{"compound": "Na2ZnSnSe4", "space_group": "I-42m", "system": "I-42m order with 33% unlike pairs", "method": "r2SCAN", "total energy with respect to the I-42m configuration with 100% unlike-atom pairs [meV atom⁻¹]": 59.49}